Sr2CdAs2 (No. 36), (1 0 0)-oriented surface, t_film = 8.8 Å by HLE16 -> electron affinity 3.15 eV
Rb2ZrCl2I4 (C2/m), (001) surface, 19.2 Å film by PBEsol -> electron affinity 3.62 eV